Computed values

We ran r2SCAN+rVV10 on Si0.5Ge0.5(100)-2×1 with one H per dimer atom, post-adsorption of 3.3 HF/nm² (1.23 nm² surface cell) (remark: a rebuilt layer, which a real surface needn't reach; from a provisional projection; one random arrangement of the alloy) and found that its mean ICOHP of the intact back bonds to Ge, Si before the modification (surface Ge bonded to 1 H of the added atoms) is -5.30 eV and its mean ICOHP of the intact back bonds to Ge, Si after the modification (surface Ge bonded to 1 H of the added atoms) is -5.44 eV.